Computed values

tetragonal Pt₂CuAl intermetallic (P4mm); PET-MAD-S 1.6 (machine-learned potential); heat of formation: -0.5 eV per atom
orthorhombic Ag₂GeTe₂Se (Cmc2₁); HSE06 hybrid DFT; heat of formation: -0.2 eV per atom
rhombohedral MgCdSeTe (R3m); DFT (PBEsol); heat of formation: -0.7 eV per atom
monoclinic MgLa₂SiO₆ (C2/m); r2SCAN meta-GGA; heat of formation: -3.4 eV per atom
Y2SiC2N6 (C2/m); DFT-LDA (remark: doubtful: it includes the strain energy of another functional's geometry); heat of formation: -0.8 eV per atom
Bi2O2Te (I4/mmm); RPA@r2SCAN; heat of formation: -1.0 eV per atom
hexagonal hafnium phosphide HfP₂ (P6/mmm); HSE06 hybrid DFT; heat of formation: -0.2 eV per atom
rhombohedral In₄BAs₃Sb₂ (R3m); PET-OMat-S (machine-learned potential); heat of formation: 0.1 eV per atom